| crystal | space group | system | functional | remark | result |
|---|---|---|---|---|---|
| Ba6Zn3InGe4 | C2 | - | DFT (r2SCAN) | - | cell volume per atom 32.0 A^3/atom |
| InGaAl2Se6 | Cm | - | HSE06+D3(BJ) | - | calculated band gap E_g 1.72 eV |
| Pb₃SSe₂ | P1̄ | point defect V_Pb[0] (site 1 of 4), pure-element reservoirs, 24-atom supercell | DFT (PBEsol) | - | E_form 2.22 eV |
| Ni₅Cu₇ | P3m1 | point defect Mn_Cu (site 6 of 7), 4.76% Mn doping | DFT (r2SCAN) | doubtful | spin polarization P close to the Fermi level -54.07 % |